## W(001)/orthorhombic Hf0.5Zr0.5O2/W(001) stack, Zr atom (bonded to 4 O at 1.99 to 2.34 Å and 1 N at 2.11 Å; bonded to the added N; 2.3 Å into the orthorhombic Hf0.5Zr0.5O2 from the electrode's outer plane that the polarization points away from) at N on O's site (1.8 Å into the orthorhombic Hf0.5Zr0.5O2 from the electrode's outer plane that the polarization points away from) in a stack
DFT (r2SCAN) results
remark: one small model of the interface
ground-state Bader charge of Zr: 2.47 e
core-hole-induced increase in on-site electron occupation for bands within about 1 eV of EF: 0.77

## cubic Y2O3 (Ia-3), Zr on Y's site next to interstitial O, charge +1, on the Y site with 6 O at 2.25 to 2.33 Å, atom: Zr with 7 O at 2.12 to 2.22 Å, part of the defect
DFT (r2SCAN) results
ground-state Bader charge of Zr: 2.61 e

## hydroxylated monoclinic ZrO2(-111) surface (4.5 bridging OH/nm²), surface Zr atom (bonded to 6 O, and to N of the adsorbate; 1.5 Å below the adsorbate-free surface's top heavy atom) beside intact adsorbed NEt3, surface concentration Γ = 0.75 nm⁻²
r²SCAN on r²SCAN+rVV10 geometries results
ground-state Bader charge of Zr: 2.64 e
Q_Bader of Zr (final state, incl. core-hole charge): 2.67 e

## TiN(111)/orthorhombic Hf0.5Zr0.5O2/TiN(111) stack, Zr atom (bonded to 6 O at 2.07 to 2.31 Å and 1 F at 2.16 Å; bonded to the added F; 2.8 Å into the orthorhombic Hf0.5Zr0.5O2 from the electrode's outer plane that the polarization points towards) at interstitial F (1.1 Å outside the electrode's outer plane that the polarization points towards) in a stack
DFT (r2SCAN) results
remark: one small model of the interface; the stack's own moments are left out
ground-state Bader charge of Zr: 2.61 e
core-hole-induced increase in on-site electron occupation for bands within about 1 eV of EF: 1.22